Computed values

Y$_{2}$ZnS$_{4}$ (Pnma, no. 62) was studied in G0W0 from r2SCAN, before the exciton, where its calculated band gap by G0W0, before the exciton equals 3.98 eV.